gas-phase reaction Zn(acac)2 + HF → ZnF(acac) + Hacac, acac: acetylacetonato / PBE0-D3(BJ) (remark: not checked against measurements) / enthalpy of reaction at 298 K: 55.5 kJ/mol / ΔS of reaction at T = 298 K and p = 1 bar: 60 J/(mol K)
the gas-phase reaction HfEt4 → HfHEt3 + C2H4 / PBE0-D3(BJ) (remark: not checked against measurements) / enthalpy of reaction at 298 K: 138.7 kJ/mol / ΔS of reaction at T = 298 K and p = 1 bar: 137 J/(mol K)